Within r2SCAN+rVV10, a (100) slab of V$_4$Ru$_4$Ni$_5$ in I4/m, No. 87 (t$_{film}$ = 13.8 Å) is found to have a work function of 4.35 eV. Within vdW-DF-cx, a (11-20) slab of AlNbC$_2$ in R-3m, No. 166 (t$_{film}$ = 9.3 Å) is found to have a work function of 4.50 eV. Within HSE06, a (100) slab of NiAl$_2$ in I4/mmm, No. 139 (t$_{film}$ = 4.0 Å) is found to have a work function of 4.38 eV. Within PBEsol, the (101) surface of Zr5MoRh4 in P4/mmm (12.9 Å film) is found to have a work function of 4.02 eV. The (111) surface of L12 Mn3Sb in Pm-3m (6.5 Å film) was studied in r2SCAN+rVV10, where its work function equals 4.03 eV. The (100) surface of Nb2Ni in I4/mcm (9.2 Å film) was studied in HSEsol, where its work function equals 3.66 eV. Within PBEsol, a (001) slab of TiPdSi in Pnma, No. 62 (t$_{film}$ = 3.7 Å) is found to have a work function of 3.89 eV. Within vdW-DF-cx, a (10-10) slab of BaTaSe$_3$ in P6$_3$/mmc, No. 194 (t$_{film}$ = 6.1 Å) (remark: doubtful) is found to have a work function of 2.91 eV.